{"formula": "Y2RhIn8", "sg": "P4/mmm", "xc": "DFT (r2SCAN)", "absorption of a small sphere in water (400 to 700 nm) [μm²/μm³]": 14, "absorption of a small sphere in water (700 to 1350 nm) [μm²/μm³]": 4.0}
{"formula": "Li3Ca2PaSe6", "sg": "C2/m", "xc": "DFT (r2SCAN)", "hole mass (at 9° from the normal to the ab plane) [m_e]": 1.2, "hole mass (at 9° from a) [m_e]": 1.8, "hole mass (along b) [m_e]": 1.8}
{"formula": "Tm6SeO12", "sg": "R-3", "xc": "hybrid DFT (HSE06)", "remark": "4f levels left out", "theoretical least direct gap [eV]": 4.00}
{"formula": "Sc8RuSn2", "sg": "Immm", "xc": "DFT (r2SCAN)", "remark": "metallic, and in good metals electrons carry most of the heat", "bulk over shear modulus": 1.80, "longitudinal sound speed [km/s]": 5.22, "transverse sound speed [km/s]": 2.95, "mean sound speed [km/s]": 3.28, "Debye temperature [K]": 347, "minimum lattice thermal conductivity [W/(m K)]": 0.78}
{"formula": "BiFeO4", "sg": "Cmmm", "xc": "r2SCAN+U", "mean electron effective mass [electron masses]": 0.30}
{"formula": "MnRuIrSn", "sg": "F-43m", "xc": "DFT (r2SCAN)", "formation energy [eV per atom]": -0.29}
{"formula": "BaCr2Nb2O11", "sg": "C2", "xc": "r2SCAN+U", "electrons per atom (filled shells, O 2p)": 4.8, "band centre from the valence band top (filled shells, O 2p) [eV]": -3.96}
{"formula": "Sr2Pd3CuGe4", "sg": "P-4m2", "xc": "DFT (r2SCAN)", "electrons per atom (filled shells, Ge 4p)": 3.1, "band centre from the Fermi level (filled shells, Ge 4p) [eV]": -2.93}
{"formula": "Zr3Ni2PdZn3", "sg": "P-62m", "xc": "DFT (r2SCAN)", "reflectance (450 nm) [%]": 54, "reflectance (550 nm) [%]": 57, "reflectance (633 nm) [%]": 56, "reflectance (650 nm) [%]": 55}
{"formula": "KBeScTe3", "sg": "Cmcm", "xc": "r2SCAN+rVV10", "electrons per atom (filled shells, Te 5p)": 4.6, "band centre from the valence band top (filled shells, Te 5p) [eV]": -2.38}
{"formula": "LaYSb2O8", "sg": "I-4", "xc": "r2SCAN shifted to the HSE06 gap", "refractive index at 589 nm (across c)": 2.00, "refractive index at 589 nm (along c)": 1.97}
{"formula": "Sc2Pt2CuZn", "sg": "Ibam", "xc": "DFT (r2SCAN)", "volume [Å³ per atom]": 17.0}